Ba4InNbO8 in C2/m, (100) in-plane biaxial strain of +3% / DFT-r2SCAN / distance from indium to the furthest atom in its first coordination sphere 2.322 Å / strain along the (100) plane normal -2.246 %